## L21 TiCu<sub>2</sub>Al, substitutional Fe on the Ti site, 1 in 8
PBEsol+DMFT results
maximum dynamically screened moment of a d shell in the paramagnetic state: 2.533 μB
instantaneous d-shell moment (maximum over sites): 2.705 μB